Formula  Case  Functional  Remark  Result
a-HfO2 slab with 6.7 surface OH per nm²  reaction O-[C6H15Si]* + Hf(NMe2)4 → O-Hf(NMe2)3* + [C6H15Si]NMe2 (Hf(NMe2)4 = tetrakis(dimethylamido)hafnium) at a full inhibitor layer of butyl(dimethylamino)dimethylsilane (bound by SiMe2(nBu)(NMe2) + H* → SiC6H15* + C2H7N; 2.5 per nm²), at a gas pressure of 10 Pa, in a 1.19 nm² simulation cell  transition-state theory on HSE06-D3(BJ)//r2SCAN+rVV10  not checked against measurements; from a constrained structure, not a true saddle; one patch of a glass that a learned potential made; with estimated vibrations  decadic logarithm of the rate coefficient in s⁻¹ for reaction out of the adsorbed state at 250 °C -35.9
clean (110) facet of Mo  reaction [C12H28NSi]* + Mo(CO)6 → [C12H28NSi]Mo(CO)5* + CO at a full inhibitor layer of (dimethylamino)dimethyl(octyl)silane (bound by SiMe2(nOct)(NMe2) → SiC12H28N* + ½ H2; 2.6 per nm²), at a gas pressure of 10 Pa, in a 1.54 nm² simulation cell  transition-state theory on rev-vdW-DF2//r2SCAN+rVV10  not checked against measurements; from a constrained structure, not a true saddle; its electronic state is in doubt; with estimated vibrations  Arrhenius activation energy of the reaction from the adsorbed state at 250 °C 1.56 eV; decadic logarithm of the rate coefficient in s⁻¹ for reaction out of the adsorbed state at 250 °C -6.0; log10(k_−1/s⁻¹) for the reverse step at 250 °C 4.3; lg of the reactive collision probability at the surface at 250 °C -18.9
TiN(111) covered by a complete O layer continuing the N sublattice, with H on one third of the O atoms  tricarbonyl(trimethylenemethane)ruthenium adsorbed on a full inhibitor layer of 3-hexyne (bound by hexyne + H* → C6H11*; 3.1 per nm²), less one molecule per cell,, slab cell with a surface area of 1.62 nm²  optB88-vdW//r2SCAN+rVV10  not checked against measurements  molecular adsorption energy, E(surface + molecule) − E(surface) − E(molecule) -0.65 eV
a-SiO2 slab with 4.1 surface OH per nm²  reaction O-H* + Co(iPr-amd)2 → O-Co(iPr-amd)* + HiPr-amd (Co(iPr-amd)2 = bis(N,N'-diisopropylacetamidinato)cobalt) at a full inhibitor layer of (dimethylamino)trimethylsilane (bound by SiMe3(NMe2) + H* → SiC3H9* + C2H7N; 2.8 per nm²), slab cell with a surface area of 1.45 nm²  rev-vdW-DF2//r2SCAN+rVV10  not checked against measurements; one patch of a glass that a learned potential made; the slab has a lower form  reaction energy from the separated reactants to the separated products 1.00 eV
clean (111) facet of Pt  reaction Hf(NMe2)4 → Hf(NMe2)3* + NMe2* (Hf(NMe2)4 = tetrakis(dimethylamido)hafnium) at a full inhibitor layer of acetic acid (bound by AcOH → C2H3O2* + ½ H2; 7.2 per nm²), at a gas pressure of 10 Pa, in a 1.67 nm² simulation cell  transition-state theory on rev-vdW-DF2//r2SCAN+rVV10  not checked against measurements; a surface atom is drawn up, over an unknown barrier; from a constrained structure, not a true saddle; the inhibitors move aside, over an unknown barrier; with estimated vibrations  decadic logarithm of the rate coefficient in s⁻¹ for reaction out of the adsorbed state at 250 °C -15.8
clean (111) facet of Cu  reaction C2F3O2* + H2O → CF3COOH + OH* at a full inhibitor layer of CF3COOH (bound by CF3COOH → C2O2F3* + ½ H2; 6.1 per nm²), slab cell with a surface area of 1.48 nm²  RPBE//r2SCAN+rVV10  r2SCAN+rVV10 missed its lab check on layers' densities and losses; includes a rearrangement of the surface  energy barrier with respect to the adsorbed state 0.57 eV
clean (110) facet of W  reaction [C5H14NSi]* + Al(iBu)3 → iBu* + [C5H14NSi]Al(iBu)2* (Al(iBu)3 = triisobutylaluminium) at a full inhibitor layer of (dimethylamino)trimethylsilane (bound by SiMe3(NMe2) → SiC5H14N* + ½ H2; 2.0 per nm²), at a gas pressure of 10 Pa, in a 1.48 nm² simulation cell  transition-state theory on optB88-vdW//r2SCAN+rVV10  not checked against measurements; with estimated vibrations  decadic logarithm of the rate coefficient in s⁻¹ for reaction out of the adsorbed state at 250 °C -14.2
bare amorphous Al2O3  reaction Ru(dmbd)(CO)3 → Ru(dmbd)(CO)2* + CO (Ru(dmbd)(CO)3 = tricarbonyl(2,3-dimethylbutadiene)ruthenium), 1.11 nm² cell  optB88-vdW//r2SCAN+rVV10  r2SCAN+rVV10 missed its lab check on barriers; one patch of a glass that a learned potential made  energy barrier with respect to the adsorbed state 1.11 eV; saddle-point energy relative to the isolated reactants -0.21 eV
clean (0001) facet of Ru  TiBr4 adsorbed on a full inhibitor layer of (dimethylamino)trimethylsilane (bound by SiMe3(NMe2) → SiC5H14N* + ½ H2; 1.9 per nm²), slab cell with a surface area of 1.57 nm²  transition-state theory on r2SCAN+rVV10  not checked against measurements; it binds more strongly between the inhibitors; the adsorbed precursor is ionized, so this holds only at about one per cell; with estimated vibrations  Arrhenius E_des for intact molecular desorption at 400 °C 0.83 eV; base-10 logarithm of the Arrhenius A factor for non-dissociative desorption in s⁻¹ at 400 °C 16.8; log10 of the rate constant for non-dissociative desorption in s⁻¹ at 250 °C 8.7; log10 of the rate constant for non-dissociative desorption in s⁻¹ at 400 °C 10.5; log10 of the rate constant for non-dissociative desorption in s⁻¹ at 550 °C 11.6
native-oxide model for ruthenium consisting of a disordered RuO2 layer on Ru(0001) with 3.8 OH per square nanometre  reaction O-H* + Hf(NMe2)4 → O-Hf(NMe2)3* + HNMe2 (Hf(NMe2)4 = tetrakis(dimethylamido)hafnium) at a full inhibitor layer of butanethiol (bound by BuSH + OH* → C4H9S* + H2O; 3.8 per nm²), less one molecule per cell,, slab cell with a surface area of 1.57 nm²  optB88-vdW//r2SCAN+rVV10  not checked against measurements; its electronic state is in doubt; one patch of a glass that a learned potential made; the reference layer relaxed to a lower form  reaction energy before product desorption, relative to the separated reactants -1.00 eV
amorphous MoO3 with an OH density of 4.1 nm⁻², as a model of native Mo oxide  reaction [C5H4N]H* + Ru(EtCp)2 → [C5H4N]Ru(EtCp)* + EtCpH (Ru(EtCp)2 = bis(ethylcyclopentadienyl)ruthenium) at a full inhibitor layer of pyridine (bound by pyridine → C5H4N* + H*; 2.0 per nm²), at a gas pressure of 10 Pa, in a 1.46 nm² simulation cell  transition-state theory on HSE06-D3(BJ)//r2SCAN+rVV10  not checked against measurements; a structure isn't fully relaxed; from a constrained structure, not a true saddle; its electronic state is in doubt; one patch of a glass that a learned potential made; with estimated vibrations  decadic logarithm of the rate coefficient in s⁻¹ for reaction out of the adsorbed state at 250 °C -17.7